{"formula": "Pca2₁ HfO2 with 6.25% Gd on cation sites, compensated by vacancies on 1.56% of O sites", "case": "(001) film with εxx = εyy = -1% in the film plane, one Hf30Gd2O63 SQS supercell, homogeneous reversal via space group Pbcm, O atoms traversing the cation planes", "xc": "r2SCAN+rVV10", "remark": "this method missed its lab check; real films switch at far lower fields", "intrinsic Ec from the steepest slope of the path (forward) [MV/cm]": 19.0, "backward intrinsic coercive field (maximum-slope estimate from the switching path) [MV/cm]": 18.3}
{"formula": "the aqueous cleavage of the Si-H bond of Si(CH3)3-H (a cluster model of hydrogen-rich SiC or SiCO) by HF", "case": "3 further explicit waters, etchant at 1 mol/L, direct path with no adduct", "xc": "ωB97M-V/C-PCM//B3LYP-D4", "remark": "this method missed its lab check", "Gibbs free energy of the reactant complex relative to the separated reactants at 25 °C [kJ mol⁻¹]": 33.3, "relative Gibbs free energy of the TS for Si–F formation, Si–H cleavage and 4 H transfers at 25 °C (separated reactants = 0) [kJ mol⁻¹]": 141.9, "relative Gibbs energy of the post-reaction complex (25 °C, separated reactants as zero) [kJ mol⁻¹]": -72.2}
{"formula": "one O2 molecule on free-standing monolayer 1H-MoS2 with a vacancy of one Mo and three of its S neighbours (cut from the upper face)", "case": "upper-face physisorption minimum", "xc": "RPBE-D3(0) on r2SCAN+rVV10 geometries", "remark": "the defect has reconstructed, with an atom moved to another site; the molecule can also react with the sheet", "total m_spin [μB]": 2}
{"formula": "Ir(111) with a quarter monolayer of O adsorbed at fcc hollows in a (2×2) pattern", "case": "Cl atom (bonded to Al) of intact adsorbed AlMeCl2, 0.98 nm⁻² coverage", "xc": "r2SCAN on r2SCAN+rVV10 geometries", "remark": "at best metastable, as a reacted form is lower", "Cl Bader charge (ground state) [e]": -0.80, "Cl Bader charge (core-hole state, incl. hole charge) [e]": -0.01, "extra electrons in the adsorbate's Bader volumes with the core hole relative to the ground state (overestimate of charge transfer)": 0.26}
{"formula": "a-InGaZnO (In:Ga:Zn = 1:3:6)", "case": "O atom (bonded to 3 Ga; 3.06 Å from the defect) at an O vacancy (charge +2; the missing O was bonded to 1 Ga and 3 Zn; nearest metals Ga at 2.0 Å, Zn at 2.1 Å, Zn at 2.7 Å, Zn at 2.8 Å and Ga at 3.4 Å)", "xc": "HSE06 on r2SCAN geometries", "remark": "such values missed their lab check; a learned potential made the glass", "electric quadrupole coupling constant C_Q of the O-17 nucleus [MHz]": 4.26}
{"formula": "amorphous-phase As2Se3", "case": "reaction Se-Se + H2 → Se-H + H-Se of one molecule with one Se-Se bond, at one typical 2.36 Å bond, attacked Se bonded to 1 Se and 1 As, leaving Se bonded to 1 Se and 1 As at 97° to the bond", "xc": "r2SCAN+rVV10", "remark": "barely checked against measurements; a learned potential made the glass; other bonds change too; probably about 0.2 eV too low, to judge by coupled cluster on molecules", "barrier height ΔE‡ relative to the infinitely separated molecule and glass [eV]": 1.50, "activation energy relative to the molecule's lowest-energy state next to the bond [eV]": 0.95}
{"formula": "the reaction SiH3CH3* → CH3* + SiH3* on Si-terminated Mo3Si(110) precovered with 7.4 Br per nm²", "case": "1.35 nm² cell", "xc": "rev-vdW-DF2", "remark": "not checked against measurements; the layer rearranges into a higher form than its reference, and a lower one may exist; an adsorbed state may be short-lived", "reaction energy for separately adsorbed reactants and products [eV]": 1.17}
{"formula": "titanium disilicide", "sg": "Cmcm, orthorhombic", "case": "N at a vacancy trap on the Si sublattice, lowest-energy Si site", "xc": "r²SCAN", "remark": "not checked against measurements", "log10 of the vacancy concentration per host atom required to trap 50% of the N at 100 °C": -8.4, "log10 of the vacancy concentration per host atom required to trap 50% of the N at 400 °C": -4.9, "log10 of the vacancy concentration per host atom required to trap 50% of the N at 800 °C": -3.3}